DFT results

clean (110) surface of tungsten in comparison with amorphous SiO$_{2}$ bearing 4.1 OH per square nanometer, initial uptake of (cyclopentadienyl)tris(dimethylamido)hafnium after the inhibitor iodoethane (100 Pa; a layer with a one-molecule gap in each cell wherever it stays), partial pressure of the precursor: 10 Pa
functional: transition-state theory on r2SCAN+rVV10 (no better than guessing on published processes)
remark: this method missed its lab check on sticking probabilities; first steps on ideal surfaces, not a film's selectivity; one patch of a glass that a learned potential made; the slab has a lower form; this approach missed its lab check on selectivity; uptake on W(110) is rough
log10 uptake rate on W(110) minus log10 uptake rate on SiO$_{2}$ at 150 °C: -1.6
log10 uptake rate on W(110) minus log10 uptake rate on SiO$_{2}$ at 250 °C: -3.4
log10 uptake rate on W(110) minus log10 uptake rate on SiO$_{2}$ at 350 °C: -4.6